First-principles data

the gas-phase reaction Ru(iPr-amd)3 + H2O → Ru(OH)(iPr-amd)2 + HiPr-amd (iPr-amd: N,N'-diisopropylacetamidinato) was studied in PBE0-D3(BJ), where its imaginary frequency of the transition state (absolute value) equals 146 1/cm, its dTS(O-H), breaking bond equals 1.008 angstrom, its dTS(Ru-N), breaking bond equals 2.721 angstrom, its internuclear distance of the partially formed N-H bond in the activated complex equals 1.632 angstrom and its internuclear distance of the partially formed Ru-O bond in the activated complex equals 2.517 angstrom.
Within PBE0-D3(BJ), the gas-phase reaction SiCl3(NiPr2) → SiHCl3 + iPrN=CMe2 is found to have an imaginary frequency of the transition state (absolute value) of 489 1/cm, a dTS(C-H), breaking bond of 1.880 angstrom, a dTS(Si-N), breaking bond of 1.821 angstrom and an internuclear distance of the partially formed Si-H bond in the activated complex of 1.576 angstrom.
the gas-phase reaction Si(NHiPr)(OMe)3 → Si(NH2)(OMe)3 + propene was studied in PBE0-D3(BJ), where its imaginary frequency of the transition state (absolute value) equals 876 1/cm, its dTS(C-H), breaking bond equals 1.771 angstrom, its dTS(N-C), breaking bond equals 1.605 angstrom and its internuclear distance of the partially formed N-H bond in the activated complex equals 1.117 angstrom.
Within PBE0-D3(BJ), the gas-phase reaction IrH(PF3)4 + NH3 → Ir(NH2)(PF3)4 + H2 is found to have an imaginary frequency of the transition state (absolute value) of 698 1/cm, a dTS(N-H), breaking bond of 1.639 angstrom, a dTS(Ir-H), breaking bond of 1.793 angstrom, an interatomic distance of the forming hydrogen-hydrogen bond in the transition structure of 0.896 angstrom and an internuclear distance of the partially formed Ir-N bond in the activated complex of 2.080 angstrom.
the gas-phase reaction Se(OtBu)2 + H2O → Se(OH)(OtBu) + tBuOH was studied in PBE0-D3(BJ), where its imaginary frequency of the transition state (absolute value) equals 131 1/cm, its dTS(O-H), breaking bond equals 1.665 angstrom, its dTS(Se-O), breaking bond equals 2.223 angstrom, its internuclear distance of the partially formed O-H bond in the activated complex equals 0.991 angstrom and its internuclear distance of the partially formed Se-O bond in the activated complex equals 2.001 angstrom.
the gas-phase reaction Fe(acac)3 + NH3 → Fe(NH2)(acac)2 + Hacac (acac: acetylacetonato) was studied in PBE0-D3(BJ) (remark: a ground state's spin is unsure), where its imaginary frequency of the transition state (absolute value) equals 678 1/cm, its dTS(N-H), breaking bond equals 1.335 angstrom, its dTS(Fe-O), breaking bond equals 3.610 angstrom, its internuclear distance of the partially formed O-H bond in the activated complex equals 1.154 angstrom and its internuclear distance of the partially formed Fe-N bond in the activated complex equals 1.946 angstrom.
Within PBE0-D3(BJ), the gas-phase reaction SnH3(OtBu) → SnH3(OH) + Me2C=CH2 is found to have an imaginary frequency of the transition state (absolute value) of 1711 1/cm, a dTS(C-H), breaking bond of 1.332 angstrom, a dTS(O-C), breaking bond of 1.993 angstrom and an internuclear distance of the partially formed O-H bond in the activated complex of 1.287 angstrom.
the gas-phase reaction SbH2(OiPr) → SbH + iPrOH was studied in PBE0-D3(BJ), where its imaginary frequency of the transition state (absolute value) equals 1509 1/cm, its dTS(Sb-H), breaking bond equals 1.815 angstrom, its dTS(Sb-O), breaking bond equals 2.166 angstrom and its internuclear distance of the partially formed O-H bond in the activated complex equals 1.356 angstrom.
the gas-phase reaction Si(NEtMe)4 → Si(NHMe)(NEtMe)3 + C2H4 was studied in PBE0-D3(BJ), where its imaginary frequency of the transition state (absolute value) equals 551 1/cm, its dTS(C-H), breaking bond equals 1.794 angstrom, its dTS(N-C), breaking bond equals 1.574 angstrom and its internuclear distance of the partially formed N-H bond in the activated complex equals 1.109 angstrom.
the gas-phase reaction La(OiPr)3 + NH3 → La(NH2)(OiPr)2 + iPrOH was studied in PBE0-D3(BJ), where its imaginary frequency of the transition state (absolute value) equals 288 1/cm, its dTS(N-H), breaking bond equals 1.497 angstrom, its dTS(La-O), breaking bond equals 2.493 angstrom, its internuclear distance of the partially formed O-H bond in the activated complex equals 1.091 angstrom and its internuclear distance of the partially formed La-N bond in the activated complex equals 2.469 angstrom.
Within PBE0-D3(BJ), the gas-phase reaction RuF5 + SiH4 → RuHF4 + SiH3F is found to have an imaginary frequency of the transition state (absolute value) of 219 1/cm, a dTS(Si-H), breaking bond of 1.707 angstrom, a dTS(Ru-F), breaking bond of 1.954 angstrom, an internuclear distance of the partially formed Ru-H bond in the activated complex of 1.730 angstrom and an internuclear distance of the partially formed F-Si bond in the activated complex of 1.993 angstrom.
Within PBE0-D3(BJ), the gas-phase reaction TeH(iPr) → Te + C3H8 is found to have an imaginary frequency of the transition state (absolute value) of 994 1/cm, a dTS(Te-H), breaking bond of 1.704 angstrom, a dTS(Te-C), breaking bond of 2.491 angstrom and an internuclear distance of the partially formed C-H bond in the activated complex of 1.460 angstrom.